Simulation summary

formula  space group  method  result
Ta5W4Ru  P4/mmm  r2SCAN  density of states at the Fermi level with spin-orbit coupling 0.46 per eV per atom; cohesive energy including spin-orbit coupling 7.61 eV atom⁻¹
Am4Ti4O9S4  Cm  r2SCAN  density of states at the Fermi level with spin-orbit coupling 0.64 per eV per atom
AlFe5Ta2B2  No. 127  r2SCAN  density of states at the Fermi level with spin-orbit coupling 0.35 per eV per atom; cohesive energy including spin-orbit coupling 5.70 eV atom⁻¹
FrCl8  No. 12  r2SCAN+rVV10  density of states at the Fermi level with spin-orbit coupling 0.11 per eV per atom
La2Mg4NiAu  Amm2  r2SCAN  density of states at the Fermi level with spin-orbit coupling 0.50 per eV per atom
Mg3Au2Ga4  C2/m  r2SCAN  density of states at the Fermi level with spin-orbit coupling 0.29 per eV per atom
Zn2Pt4MgGe  No. 123  r2SCAN  density of states at the Fermi level with spin-orbit coupling 0.24 per eV per atom
BaPtIn2Ge  I4mm  r2SCAN  density of states at the Fermi level with spin-orbit coupling 0.42 per eV per atom
Al5Pt3Ba  No. 63  r2SCAN  density of states at the Fermi level with spin-orbit coupling 0.37 per eV per atom
AuY6Se2S3  No. 12  r2SCAN  density of states at the Fermi level with spin-orbit coupling 0.31 per eV per atom
Heusler SnMnRh2  No. 225  r2SCAN  density of states at the Fermi level with spin-orbit coupling 0.30 per eV per atom
FePt12Sn3  P4/mmm  r2SCAN  density of states at the Fermi level with spin-orbit coupling 0.40 per eV per atom